First-principles data

Within r2SCAN meta-GGA, As2 S6 Ta9 (space group #189) is found to have an E$_{f}$ of -0.8 eV per atom.

Ca3 Se2 Te1 (space group #194) was studied in r²SCAN+rVV10, where its E$_{f}$ equals -2.2 eV per atom.

Within r2SCAN meta-GGA, Al1 As2 Cu5 K1 Ni1 (space group #160) is found to have an E$_{f}$ of -0.3 eV per atom.

Within r2SCAN meta-GGA, C6 Ge4 Hf12 Pb1 Tl1 (space group #143) is found to have an E$_{f}$ of -0.8 eV per atom.

Within r²SCAN+rVV10, Mo2 S6 Si1 (space group #35) is found to have an E$_{f}$ of -0.8 eV per atom.

trizirconium tetranitride (space group #160) was studied in DFT (PBEsol), where its E$_{f}$ equals -1.6 eV per atom.

Within r²SCAN+U, Cu7 La24 Mn1 O48 (space group #12) is found to have an E$_{f}$ of -3.1 eV per atom.

Na3LiBi4O12 (space group P21/m) was studied in r²SCAN+rVV10, where its E$_{f}$ equals -1.3 eV per atom.